Computed values

With r²SCAN, we obtain for a neutral oxygen interstitial (O_i) in Mo5RuAgAl (space group Pmm2) (32-atom cell) a largest displacement of a host atom of 0.223 Å.
With r²SCAN+D3(BJ), we obtain for a neutral lithium interstitial (Li_i) in Hg2TeBr3 (space group P21/c) (24-atom cell) a largest displacement of a host atom of 1.423 Å.
With r²SCAN, we obtain for a neutral boron interstitial (B_i) in Zn2Al3 (space group P-3m1) (35-atom cell) a largest displacement of a host atom of 0.121 Å.
With r²SCAN, we obtain for a neutral Cs vacancy (15-fold site) in Cs2SbSnH (space group P-1) (30-atom cell) a largest displacement of a host atom of 0.202 Å.
With r²SCAN, we obtain for a neutral argon interstitial (Ar_i) in SrZnGa (space group Imm2) (24-atom cell) a largest displacement of a host atom of 0.451 Å.
Calculations on a neutral oxygen interstitial (O_i) in ordered In0.25Ga0.375Al0.375Sb (space group P1) (32-atom cell) with r²SCAN yield a largest displacement of a host atom of 0.399 Å.
Calculations on a neutral magnesium self-interstitial (Mg_i) in MgIn2Se4 (space group Fd-3m) (28-atom cell) with r²SCAN yield a largest displacement of a host atom of 1.991 Å.
With r²SCAN, we obtain for a neutral Cu interstitial in CuAsSe (space group Pnma) (24-atom cell) a largest displacement of a host atom of 0.111 Å.
With r²SCAN, we obtain for a neutral Au interstitial in Pd3Au12In (space group P4/mmm) (32-atom cell) a largest displacement of a host atom of 1.457 Å.
With r²SCAN, we obtain for a neutral nitrogen self-interstitial (N_i) in Y3Sc5N8 (space group Cm) (32-atom cell) a largest displacement of a host atom of 0.596 Å.
Calculations on a neutral C interstitial in LaPt2ZnSi (space group P4/nmm) (30-atom cell) with r²SCAN yield a largest displacement of a host atom of 0.803 Å.
Calculations on a neutral oxygen interstitial (O_i) in K2CdN12 (space group C2/m) (45-atom cell) with GGA-PBEsol yield a largest displacement of a host atom of 1.998 Å.
Calculations on a neutral oxygen interstitial (O_i) in Hf4C3S (space group R-3m) (32-atom cell) with r²SCAN yield a largest displacement of a host atom of 0.350 Å.
With r²SCAN, we obtain for a neutral tellurium self-interstitial (Te_i) in ordered Hg0.5Zn0.5Te (space group C222) (24-atom cell) (remark: doubtful: the cell may not be fully relaxed) a largest displacement of a host atom of 1.940 Å.
Calculations on a neutral magnesium self-interstitial (Mg_i) in Mg2OS (space group Pmmn) (32-atom cell) with r²SCAN yield a largest displacement of a host atom of 1.721 Å.
With r²SCAN, we obtain for a neutral O interstitial in Ta4CuGa (space group P4/mcc) (24-atom cell) a largest displacement of a host atom of 0.187 Å.